Task: estimate the HSE06+D3 result for HgNaS3Y (Cmcm).
Answer: net spin moment 0.00 Bohr magnetons per atom